{"formula": "monoclinic HfO2", "sg": "P21/c", "case": "Pd on Hf's site, charge +2, spin 1, about C1 symmetry, nucleus: O with 1 Pd at 2.00 Å and 2 Hf at 2.29 to 2.39 Å, with the most spin", "xc": "HSE06", "net p spin on the atom (in its PAW sphere) [electrons]": 0.707}